Simulation summary

formula, symmetry, case, method, remark, result
Y6ZnGeN8, P-42m, "neutral Ge interstitial, 32-atom cell", LC-ωPBE, -, calculated energy gap between occupied and unoccupied states 5.402 eV
orthorhombic Pd2 Pt5 Y1, "Pbam, No. 55", -, HSE06, -, electronic DOS in a window of about ±0.4 eV centered on the Fermi energy 0.691 states/eV per atom
tetragonal Ta1 W7, "P4/mmm, No. 123", "Ta-site Zr (Zr_Ta), 1/4 substitution", r2SCAN, -, electronic DOS in a window of about ±0.4 eV centered on the Fermi energy 0.371 states/eV per atom
trigonal Cl6 Li1 Rb2 Ti1, "P3̄m1, No. 164", -, LC-ωPBE, -, calculated energy gap between occupied and unoccupied states 8.575 eV; largest atomic spin magnetic moment 0.874 Bohr magnetons
monoclinic Bi2 Ca1 In3(110) surface, "C2/c, No. 15", slab thickness = 11.2 Å, MS-B86bl, -, WF 4.0 eV
tetragonal Fe1 Pd3, "I4/mmm, No. 139", -, MEAM (force field), -, shear modulus (VRH average) 45.23 GPa; modulus of elasticity (Hill average) 125.0 GPa; C11 213.3 GPa; C12 164.5 GPa; C13 152.4 GPa; C33 214.5 GPa
trigonal Cl6 Cs1 Li1 Te1, "P312, No. 149", "neutral interstitial Cs (Csᵢ), pure-element reservoirs, 27-atom supercell", PBEsol, -, ΔEf -1.1 eV
cubic Mo1 Ru1 Ta1 Ti1, "F4̄3m, No. 216", "Mo-site Hf (Hf_Mo), 1/8 substitution", r2SCAN+SOC, -, energy of substitution 0.9 eV
orthorhombic Hf2 Ir1 O8 W1(100) surface, "Cmm2, No. 35", slab thickness = 10.2 Å, HISS, "doubtful: the run may have ended in a false, metastable or unconverged electronic or spin state", WF 6.3 eV
WPt8, I4/mmm, "(001) surface, 5.8 Å film", r2SCAN, -, electronic DOS in a window of about ±0.2 eV centered on the Fermi energy 1.027 states/eV per atom
Ca3Y3As2PS3, Cm, -, PET-MAD-S 1.6 (machine-learned potential), -, vt (polycrystal) 3.357 km s⁻¹; Debye temperature ΘD from the average sound velocity 382.7 K
triclinic As5 Co3 La3 Ni3 P1, "P1, No. 1", intermediate pair, PBEsol, doubtful: the reference from which the result counts may be unsound, pair association energy (negative favors association) 0.154 eV
monoclinic ordered Hf₀.₈Zr₀.₂Se₂, "C2/m, No. 12", "2D sheet, 1 ML", r2SCAN+D3(BJ), -, cleavage energy Ecl 0.3 J m⁻²
Ti2Mo2CN, Imm2, "(010) surface, 8.4 Å film", r2SCAN, -, calculated band-gap energy 0.0 eV
monoclinic ordered Sc₀.₃₇₅Ga₀.₁₂₅Al₀.₅N, "Cm, No. 8", "Sc-site Ti (Ti_Sc) (site 1 of 3), 1/6 substitution", r2SCAN, -, total spin magnetic moment of the cell 1 Bohr magnetons; largest atomic spin magnetic moment 0.642 Bohr magnetons
hexagonal Rh5 W1(101̄0) surface, "P6̄2m, No. 189", slab thickness = 16.3 Å, PBEsol, -, electronic DOS in a window of about ±0.2 eV centered on the Fermi energy 1.243 states/eV per atom
monoclinic Cd1 Pb2 Se1 Te2(100) surface, "C2/m, No. 12", slab thickness = 13.0 Å, HISS, -, calculated band-gap energy 1.6 eV
rock salt indium arsenide, "Fm3̄m, No. 225", "In-site Li (Li_In), 1/16 substitution", HSE06, doubtful, energy of substitution -0.2 eV
AgInSeO5, C2/c, "neutral In vacancy, 32-atom cell", r2SCAN, -, total spin magnetic moment of the cell 3.001 Bohr magnetons; largest atomic spin magnetic moment 0.510 Bohr magnetons
tetragonal Ag4 Au5 Zn1, "P4/mmm, No. 123", -, vdW-DF3-opt1, doubtful: it includes the strain energy of another functional's geometry, formation energy -0.1 eV atom⁻¹
Hf3Zr2Se10, -, "Sn substituting for Zr in a sheet, 1 in 4", mBEEF, -, calculated widest band gap in the vicinity of the Fermi level 0.597 eV; calculated energy gap between occupied and unoccupied states 0.597 eV
orthorhombic Co1 Hf1 Si1, "Pnma, No. 62", "Co-site Al (Al_Co), x_Al = 12.5%", HISS, -, electronic DOS in a window of about ±0.4 eV centered on the Fermi energy 0.362 states/eV per atom
tetragonal ordered BaHf₀.₅Zr₀.₅S₃, "P4mm, No. 99", -, PBEsol, -, average volume per atom 24 Å3/atom
tetragonal Ba2 Cu1 Ni3 P8, "P4̄m2, No. 115", -, SOGGA, -, formation energy -0.7 eV atom⁻¹
orthorhombic K2 Pd1 Se2, "Immm, No. 71", -, r2SCAN+rVV10, -, calculated widest band gap in the vicinity of the Fermi level 1.033 eV; calculated energy gap between occupied and unoccupied states 1.033 eV
ceria (CeO₂), -, "neutral Ce vacancy (V_Ce), supercell of 48 atoms", r2SCAN, -, total spin magnetic moment of the cell 4 Bohr magnetons; largest atomic spin magnetic moment 0.378 Bohr magnetons
ZrV3Mo2N6, P3m1, "neutral C interstitial, 48-atom cell", r2SCAN+SOC, -, electronic DOS in a window of about ±0.4 eV centered on the Fermi energy 0.476 states/eV per atom
Y2Ag2Ga3, C2/m, -, SG4, -, average volume per atom 20 Å3/atom
tetragonal Pb1 S5 Sr4(110) surface, "I4/m, No. 87", slab thickness = 20.0 Å, PET-OMat-S (machine-learned potential), -, surface energy γ 0.6 J m⁻²
tetragonal gadolinium niobate, "I4₁/a, No. 88", -, SevenNet-l3i5 (machine-learned potential), -, average volume per atom 13 Å3/atom
HfSeTe, Cm, -, LDA, -, electronic DOS in a window of about ±0.4 eV centered on the Fermi energy 0.224 states/eV per atom
α-Y₂NCl₃, -, "neutral N vacancy (V_N), supercell of 24 atoms", r2SCAN+rVV10, -, total spin magnetic moment of the cell 1 Bohr magnetons; largest atomic spin magnetic moment 0.102 Bohr magnetons